First-principles data

Calculations on corundum-type V₂O₃ (+1.6% uniaxial strain parallel to [0001]) with hybrid DFT (HSE06) (remark: doubtful) yield a calculated energy gap of 1.06 eV. Experimentally, unstrained V2O3 (phase not stated) has a band gap of 0.6 eV (approximate, insulating phase below about 150 K).